Simulation summary

1. ordered GaP0.4As0.6 in Imm2, no. 44: r²SCAN hole mass (harmonic mean over directions) 0.181 m_e
2. InAlO3 in R3c, no. 161: rev-vdW-DF2 (remark: doubtful) hole mass (harmonic mean over directions) 2.869 m_e
3. Li2ZnGe2O6 in P2, no. 3: RPBE hole mass (harmonic mean over directions) 4.375 m_e
4. SnGeSi22 in P1: r²SCAN hole mass (harmonic mean over directions) 0.214 m_e
5. ordered Bi2S1.5Se1.5 in Pm, no. 6: DFT-LDA hole mass (harmonic mean over directions) 1.320 m_e
6. In3Al3S2Se4 in Cm, no. 8: PBE+D3(BJ) hole mass (harmonic mean over directions) 0.369 m_e
7. GeAsSe in Pnna, no. 52: r²SCAN+D3(BJ) (remark: doubtful) hole mass (harmonic mean over directions) 0.760 m_e
8. HfSn3Ge2Si2O16 in C2, no. 5: GGA-PBEsol (remark: doubtful) hole mass (harmonic mean over directions) 7.075 m_e
9. LiAuI4 in P21/c, sheet, 1 layer: PBE+D3(BJ) hole mass (harmonic mean over directions) 0.751 m_e
10. CsK3Pb2O6 in Pm: PBE+D3 (remark: doubtful) hole mass (harmonic mean over directions) 2.227 m_e
11. Al5InAs2P4 in P1, no. 1: GGA-PBEsol hole mass (harmonic mean over directions) 0.289 m_e, energy of mixing from Al5InP6 and Al5InAs6 in the Cm structure 2.917 meV/atom
12. Sc2GeSiO7 in Cm, no. 8: GGA-PBE (remark: doubtful) hole mass (harmonic mean over directions) 2.992 m_e
13. ordered Sn0.125Ge0.125Si0.75O2 in C2/m, no. 12: GGA-PBE hole mass (harmonic mean over directions) 1.341 m_e, energy of mixing from GeSi3O8 and SnSi3O8 in the P2/m structure 5.704 meV/atom
14. YGaScInN4 in Pmm2, no. 25: PW91 (remark: doubtful) hole mass (harmonic mean over directions) 0.572 m_e
15. Ge2CO2 in I-4m2, no. 119, 2D slab, 2-layer-thick film: PBE+D3(BJ) (remark: doubtful) hole mass (harmonic mean over directions) 0.576 m_e
16. FeOCl-type ZrNBr: r²SCAN+D3(BJ) (remark: doubtful) hole mass (harmonic mean over directions) 0.753 m_e